Q: What does PBE0, of the electrons alone, at long wavelengths give for LuSc3O6 (Ia-3, #206)?
A: The linear birefringence is 0.000 and the refractive index is 1.965.

Task: estimate the r2SCANh, of the electrons alone, at long wavelengths result for KNb3O6(SeO3)2 (R32, #155).
Answer: linear birefringence 0.323 and refractive index 1.918

Task: estimate the r2SCAN, of the electrons alone, at long wavelengths result for Ba3Al2TiO4(BO3)2F2 (Amm2).
Answer: linear birefringence 0.065 and refractive index 1.852

Task: estimate the PBEsol+U, of the electrons alone, at long wavelengths result for CaCrP2O7 (P-1, #2).
Answer: linear birefringence 0.051 and refractive index 1.776

Q: What does r2SCAN, of the electrons alone, at long wavelengths give for KBaTiTaO6 (R3m, #160)?
A: The linear birefringence is 0.058 and the refractive index is 2.263.

Q: What does r2SCANh, of the electrons alone, at long wavelengths give for NaTaNb2O5F6 (C2/c, #15)?
A: The linear birefringence is 0.435 and the refractive index is 1.726.

Task: estimate the r2SCAN, of the electrons alone, at long wavelengths result for WSiO5 (Pnma).
Answer: linear birefringence 0.165 and refractive index 2.033

Q: What does r2SCANh, of the electrons alone, at long wavelengths give for ordered ZnI2.5Cl0.5 (Pmma, #51)?
A: The linear birefringence is 0.171 and the refractive index is 1.949.